Calculated properties

compound  method  net Bader charge on the adsorbate [e]  work function change on adsorption (one adsorbate per 1.02 nm²) [eV]  highest harmonic wavenumber of the adsorbate [cm-1]
CCHCH2CHCCH2CH2CHO adsorbed on Ru(0001)  rev-vdW-DF2  -1.36  -0.88  3012